First-principles data

With GAM, we obtain for Y2HfZrSb2 (Immm) a volume of 25 Å³/atom.
With PBEsol+U, we obtain for ordered Mg$_{0.75}$Zn$_{0.25}$Se (Cm) an electron effective mass of 0.17 m_e.
With PET-OMat-S (machine-learned potential), we obtain for Al$_{3}$Se$_{2}$S$_{2}$ (C2/m) a bulk modulus of 56 GPa.
Calculations on Sc$_{4}$SnC$_{2}$Se (P$\bar{6}$m2) with HSE06 hybrid DFT yield a formation energy of -1.1 eV/atom.
Calculations on Ga3Al2BN6 (P3m1) with GW (G₀W₀@r2SCAN) yield a calculated smallest direct gap of 4.195 eV.
Calculations on diiron carbide (I4/mcm) with OFR2 yield a density of states within about 0.2 eV of the Fermi level of 0.647 states/eV per atom, a spin polarisation near the Fermi level of -45.82 % and a largest spin moment on one atom of 2.036 μB.
Calculations on spinel MgV$_{2}$O$_{4}$ (Fd$\bar{3}$m) (under biaxial strain of +3% in the (001) plane) with MACE-MPA-0 (machine-learned potential) (remark: not the ground state) yield an energy relative to the unstrained cell of 12.18 meV/atom and a mean in-plane stress, positive in tension of 5.674 GPa.
Calculations on La$_{2}$LuScO$_{6}$ (P$\bar{6}$m2) with r2SCAN meta-GGA yield a formation energy of -3.5 eV/atom.